DFT results

Compound  Space group  Functional  Remark  Energy of mixing from Ga3Al2P5 and In3Al2P5 in the Cm structure [meV/atom]
Al2GaIn2P5  Cm  MACE-MPA-0+D3(BJ) (machine-learned potential)  -  10.95
Al4GaIn5P10  Pm  TPSS  doubtful: it includes the strain energy of another functional's geometry  4.492